First-principles data

monoclinic HfO$_{2}$, $\mathrm{Zr_{Hf}}$–$\mathrm{Ti_{Hf}}$ center, charge state -1, total spin 1/2, approximate point group C1; hybrid DFT (HSE06); net spin on all the Hf atoms: 0.01 electrons; net spin on all the O atoms: 0.08 electrons; net spin on all the Ti atoms: 0.90 electrons; net spin on all the Zr atoms: 0.00 electrons